Al at the Σ7 (111) twist grain boundary in fcc Cu, GB solute coverage = 0.86 atoms nm⁻² by r2SCAN meta-GGA (remark: this method missed its lab check) -> lowest segregation energy E_seg,min with respect to the most stable solute site in bulk Cu (negative if bound) -0.08 eV
Cu atom dissolved interstitially in amorphous Si4O5N2, net charge +2, Fermi energy at midgap, cell average over ground-state sites by r2SCAN meta-GGA (remark: not checked against measurements; a learned potential made the glass) -> dissolution energy relative to bulk Cu 4.06 eV, solution energy relative to an isolated Cu atom 0.17 eV
HfCp2Me2 adsorbed on TiN(111), with a full layer of O in the places of the next N, and H on one O in three, molecular adsorption, coverage 1.08 nm⁻² by r2SCAN+rVV10 (remark: an idealized termination) -> min. nonbonded d(C···H), C in adsorbate, H in surface 2.22 Å, largest change in Hf-C bond length on adsorption -0.017 Å
cubic scandium oxide (space group Ia-3), migration of the H interstitial, path: the lowest for long-range travel, charge +1 by r2SCAN meta-GGA (remark: not checked against measurements) -> diffusion barrier at -1.5% volume change under isotropic (hydrostatic) strain 0.934 eV, diffusion barrier at +1.5% volume change under isotropic (hydrostatic) strain 0.907 eV, migration energy at -2% biaxial strain in the (001) plane for the most favorable orientation 0.896 eV, migration energy at +2% biaxial strain in the (001) plane for the most favorable orientation 0.850 eV, minimum hopping barrier among orientations at ε = -1% under uniaxial stress σ ∥ [110] 0.923 eV, minimum hopping barrier among orientations at ε = +1% under uniaxial stress σ ∥ [110] 0.907 eV
clean (110) surface of InAs, reaction Ga(CH3)3(g) → Ga(CH3)2* + CH3* (dissociative adsorption; Ga(CH3)2 goes to the As atom and CH3 to the In atom) at two bonded surface atoms (bare In and bare As), 1.57 nm² supercell by RPBE//r2SCAN+rVV10 (remark: not checked against measurements) -> ΔE_ads before reaction (negative if bound) 0.13 eV, energy change on going from the separated reactants to the product 0.08 eV
adsorbed indium cluster of 2 atoms on clean AlN(10-10), most favorable adsorption geometry found, cluster unreacted with the surface by rev-vdW-DF2 (remark: the same calculation in r2SCAN+rVV10 missed its lab check; a cluster fell apart in this method) -> average adatom–adatom binding energy per atom of the cluster, isolated-adatom reference (positive = attractive) 0.11 eV, E_(N−1) + E_1 − E_N (adsorbed clusters and isolated adatom) 0.22 eV, average binding energy per atom of the supported cluster, free-atom reference (positive = bound) 2.10 eV
Heusler AlPd2Sc (space group Fm-3m), (111) single crystal, in-plane transport perpendicular to [10-1], fully diffuse surface scattering (p = 0) by r2SCAN + a Boltzmann size-effect model (remark: not checked against measurements; its bulk resistivity comes from a calculation that missed its lab check; the lattice has imaginary phonons at 295 K in one or more functionals) -> film resistivity ρ at t = 5 nm, T = 295 K 35.7 μΩ cm, film resistivity ρ at t = 10 nm, T = 295 K 27.8 μΩ cm, film resistivity ρ at t = 20 nm, T = 295 K 24.1 μΩ cm
SiO2 on Si0.75Ge0.25(110) biaxially strained to the Si lattice constant, Si atom (bonded to 1 H at 1.49 Å and 3 Si at 2.28 to 2.33 Å; bonded to the added H; 1.0 Å into the Si0.75Ge0.25 from the interface) at interstitial H (charge -1; at the interface) in a stack by r2SCAN ΔSCF on HSE06 geometries (remark: atoms' shifts narrowly missed their lab check; one small model of the interface; the frozen core made Si's shifts 12% too large in test molecules) -> Si 2p core-level shift (CLS) from the mean binding energy inside the Si0.75Ge0.25 in the absence of the defect -0.80 eV
lone magnesium atom on a free-standing one-layer 1T-HfS2 membrane with two S vacancies, one in each face and as near each other as possible, at the highest point of the minimum-energy path through the sheet by r2SCAN+rVV10 -> perpendicular distance from the mid-plane of the sheet 0.00 Å, net atomic charge of Mg from Bader analysis 1.23 e, distance of closest approach between Mg and Hf atoms 2.67 Å, sheet deformation energy 0.91 eV
bare (001) face of TiSi2 in the C54 structure versus a-HfO2 with an areal OH density of 6.7 nm⁻², initial uptake of tetrakis(dimethylamido)hafnium after the inhibitor pyridine (100 Pa; a layer with a one-molecule gap in each cell wherever it stays), precursor pressure of 10 Pa by transition-state theory on optB88-vdW//r2SCAN+rVV10 (no better than guessing on published processes) (remark: r2SCAN+rVV10 missed its lab check on sticking probabilities; first steps on ideal surfaces, not a film's selectivity; one patch of a glass that a learned potential made; the slab has a lower form; this approach missed its lab check on selectivity; uptake on TiSi2(001) is rough) -> base-10 logarithm of the TiSi2(001)-to-HfO2 uptake rate ratio at 150 °C -19.6, base-10 logarithm of the TiSi2(001)-to-HfO2 uptake rate ratio at 250 °C -18.0, base-10 logarithm of the TiSi2(001)-to-HfO2 uptake rate ratio at 350 °C -16.9
tungsten (space group Im-3m), step running along the [1-10] direction on the (110) facet, unreconstructed monatomic step, vicinal (7 7 -2) surface, terrace width 11.1 Å, W atom with coordination number 11 (cutoff 3.28 Å) by DFT (PBEsol) -> atomic shift from the bulk-truncated position perpendicular to the vicinal plane (positive toward the vacuum) 0.01 Å, average change from bulk in the lengths of bonds to neighboring atoms -0.4 %, occupied d-band center relative to the Fermi level -2.57 eV
amorphous mixed oxide of indium, gallium and zinc in the atomic proportions 2:2:1, O atom (bonded to 3 In and 1 Ga at 2.04 to 2.36 Å), pristine structure from quench run 6 by HSE06 on r2SCAN geometries (remark: such values missed their lab check; a learned potential made the glass) -> ¹⁷O QCC (C_Q) 3.03 MHz